Simulation summary

Calculations on orthorhombic Cu5PS4Cl2 (Amm2) with MACE-MPA-0 (machine-learned potential) yield an atomic volume of 17.3 Å³ per atom.